DFT results

At the HSE06 level, AuCs4H2Cl (No. 10) shows a calculated least direct gap of 2.89 eV, a calculated band gap with spin-orbit coupling of 2.84 eV and a calculated least direct gap with spin-orbit coupling of 2.84 eV.

According to r2SCAN+rVV10, PuScTl2Se4 (No. 10) has a distance to the next valence band of its spin of 0.00 eV.